Calculated properties

According to r2SCAN+rVV10, the reaction SiHCl(g) → SiHCl* (addition to dangling bonds; the Si atom bridges the two sites) at neighbouring atoms of two dimers in one row (bare Ge and bare Ge) on clean Si(001)-2×1 (2.36 nm² cell) (remark: a state with two lone dangling bonds may have a lower, spin-polarized form) has a ZPE(product) − ZPE(separated reactants) of 0.11 eV.
At the r2SCAN+rVV10 level, the reaction Si-H + H2 → Si-H + H2 of one molecule with one Si-H bond in amorphous Si:H at 10 at.% H concentration (cell composition H₁₂Si₁₀₈) (at one 1.5 Å bond picked for a low transition state, with the attacked Si bonded to 1 H and 3 Si, and the leaving H to 1 Si) (remark: a learned potential made the glass; some cells of the glass have a lower form; an exchange, so it measures only a rearrangement of the glass) shows a ZPE-corrected minus uncorrected reaction energy (relative to the free gas and the empty glass, by-product released to the gas phase) of 0.00 eV.